formula, symmetry, method, result
monoclinic Ti3SnO7, "P21/m, #11", r²SCAN, energy offset between the first and second valence bands 0.00 eV
Ca3Mn2W2O12, P1, HSE06, largest absolute integrated magnetization in any Mn atomic sphere 3.28 μ_B